DFT results

Sc2Pd3Cu (P-3m1); r²SCAN; imaginary part of the dielectric constant due to interband transitions at 0.5 eV 104; imaginary part of the dielectric constant due to interband transitions at 0.75 eV 31; imaginary part of the dielectric constant due to interband transitions at 1 eV 15; imaginary part of the dielectric constant due to interband transitions at 1.25 eV 12; imaginary part of the dielectric constant due to interband transitions at 1.5 eV 9.7; imaginary part of the dielectric constant due to interband transitions at 2 eV 9.4
Al2FK4Nb11O20 (I4/mmm, tetragonal); r²SCAN; 2p orbital population per O atom (occupied states) 5.0; centre of gravity of the occupied O 2p states with respect to the top of the valence band -5.04 eV; 2p orbital population per F atom (occupied states) 5.7; centre of gravity of the occupied F 2p states with respect to the top of the valence band -6.28 eV
B2Nb2W3 (C2/m, monoclinic); r²SCAN; ΔEf -0.38 eV per atom
Y2Ni3GaGe4 (P-4m2); r²SCAN; free-carrier plasma energy without interband screening 4.48 eV; smallest principal Drude plasma energy ħω_p 2.98 eV; energy of the lowest-lying plasmon 16.45 eV; αs (opaque sample) 46 %; visible light transmittance of a 10 nm film 26 %; width of the photon-energy range with hyperbolic dispersion 0.00 eV